Calculated properties

1. Ag2HgICl3 (Cm, monoclinic): r²SCAN+rVV10 shifted to the HSE06 gap refractive index along the b axis at 589 nm 2.16, 589 nm refractive index for polarization 46° off the c-axis 2.21, principal refractive index at 589 nm (24° from a) 2.50
2. KLuGeS4 (P21): r²SCAN+rVV10 shifted to the HSE06 gap refractive index at 589 nm for light polarized nearly perpendicular to the ab plane 2.23, refractive index along the b axis at 589 nm 2.31, principal refractive index at 589 nm (3° from a) 2.37
3. CaCrP2O7 (P2_1/c, monoclinic): r²SCAN+U shifted to the HSE06 gap refractive index at 589 nm normal to the ab plane 1.65, real part of the refractive index for E ∥ a at 589 nm 1.67, refractive index along the b axis at 589 nm 1.67
4. FeCrF5 (P-1, triclinic): r²SCAN+U shifted to the HSE06 gap 589 nm refractive index for polarization 42° off the c-axis 1.56, principal refractive index at 589 nm (35° from a) 1.59, refractive index at 589 nm for light polarized at 27° to b 1.60
5. Sc2Te3 (P-31c): r²SCAN shifted to the HSE06 gap+SOC RI at 589 nm (polarization ⊥ c) 4.09, refractive index along the c axis at 589 nm 3.21
6. CsKCdBr4 (P2_1/m, monoclinic): r²SCAN+rVV10 shifted to the HSE06 gap refractive index along the b axis at 589 nm 1.75, n(589 nm) nearly ⊥ bc 1.76, 589 nm refractive index for polarization 9° off the c-axis 1.77
7. K2HfS3 (Cmcm, orthorhombic): r²SCAN+rVV10 shifted to the HSE06 gap real part of the refractive index for E ∥ a at 589 nm 2.11, refractive index along the b axis at 589 nm 2.15, refractive index along the c axis at 589 nm 2.33
8. NH4Fe3(SO4)2(OH)6 (C2, monoclinic): r²SCAN+U+rVV10 shifted to the HSE06 gap principal refractive index at 589 nm (17° from a) 1.77, 589 nm refractive index for polarization 50° off the c-axis 1.82, refractive index along the b axis at 589 nm 1.84 [experimental value: NH4Fe3(SO4)2(OH)6 (ammoniojarosite, R-3m): refractive index 1.8 (at 589 nm, in the basal plane)]
9. RaBe3O4 (P-62c, hexagonal): r²SCAN shifted to the HSE06 gap RI at 589 nm (polarization ⊥ c) 1.79, refractive index along the c axis at 589 nm 1.80
10. Rb2BaPa2O7 (I4/mmm, tetragonal): r²SCAN shifted to the HSE06 gap RI at 589 nm (polarization ⊥ c) 1.87, refractive index along the c axis at 589 nm 1.92
11. ordered Cd0.5Zn0.5O (P2_1, monoclinic): r²SCAN shifted to the HSE06 gap refractive index at 589 nm normal to the ab plane 2.30, refractive index along the b axis at 589 nm 2.31, real part of the refractive index for E ∥ a at 589 nm 2.36
12. Li4MgGe2S7 (Cc, monoclinic): r²SCAN shifted to the HSE06 gap 589 nm refractive index for polarization 24° off the c-axis 2.15, refractive index along the b axis at 589 nm 2.15, principal refractive index at 589 nm (28° from a) 2.17
13. Hg4AsI5 (Cmce, orthorhombic): r²SCAN+rVV10 shifted to the HSE06 gap real part of the refractive index for E ∥ a at 589 nm 2.83, refractive index along the b axis at 589 nm 2.86, refractive index along the c axis at 589 nm 3.00
14. AgSc(SO4)2 (C2/m, monoclinic): r²SCAN shifted to the HSE06 gap refractive index along the b axis at 589 nm 1.67, principal refractive index at 589 nm (35° from a) 1.68, 589 nm refractive index for polarization 32° off the c-axis 1.69
15. CsNbOCl4 (C2, monoclinic): r²SCAN+rVV10 shifted to the HSE06 gap refractive index along the b axis at 589 nm 1.91, 589 nm refractive index for polarization 43° off the c-axis 2.02, principal refractive index at 589 nm (21° from a) 2.06
16. Cr(Se2O5)(HSeO3) (P2_1/c, monoclinic): r²SCAN+U shifted to the HSE06 gap refractive index along the b axis at 589 nm 1.86, 589 nm refractive index for polarization 5° off the c-axis 1.88, n(589 nm) nearly ⊥ bc 1.95
17. C4H9FNO3P (P2_12_12_1, orthorhombic): r²SCAN+rVV10 shifted to the HSE06 gap real part of the refractive index for E ∥ a at 589 nm 1.60, refractive index along the b axis at 589 nm 1.60, refractive index along the c axis at 589 nm 1.59
18. Ge3F8 (P2_1/c, monoclinic): r²SCAN+rVV10 shifted to the HSE06 gap principal refractive index at 589 nm (13° from a) 1.66, refractive index along the b axis at 589 nm 1.68, 589 nm refractive index for polarization 35° off the c-axis 1.70
19. Ca2Ge(PO4)2·2H2O (P-1): r²SCAN shifted to the HSE06 gap 589 nm refractive index for polarization 16° off the c-axis 1.75, refractive index at 589 nm for light polarized at 29° to b 1.78, principal refractive index at 589 nm (51° from a) 1.79
20. CrTa2O5N (Cm, monoclinic): r²SCAN+U shifted to the HSE06 gap refractive index along the b axis at 589 nm 2.26, principal refractive index at 589 nm (30° from a) 2.55, 589 nm refractive index for polarization 30° off the c-axis 2.61
21. RbNa2MnS4 (I-42m, tetragonal): r²SCAN+rVV10 shifted to the HSE06 gap RI at 589 nm (polarization ⊥ c) 2.90, refractive index along the c axis at 589 nm 2.89
22. AgHgI2 (P-1, triclinic): r²SCAN+rVV10 shifted to the HSE06 gap 589 nm refractive index for polarization 49° off the c-axis 2.32, principal refractive index at 589 nm (38° from a) 2.42, refractive index at 589 nm for light polarized at 31° to b 3.14
23. C3H18N3Na3O9S3 (R-3, rhombohedral): r²SCAN+rVV10 shifted to the HSE06 gap RI at 589 nm (polarization ⊥ c) 1.79, refractive index along the c axis at 589 nm 1.57
24. K2Ag2TiTe4 (C222): r²SCAN+rVV10 shifted to the HSE06 gap real part of the refractive index for E ∥ a at 589 nm 3.23, refractive index along the b axis at 589 nm 3.53, refractive index along the c axis at 589 nm 3.20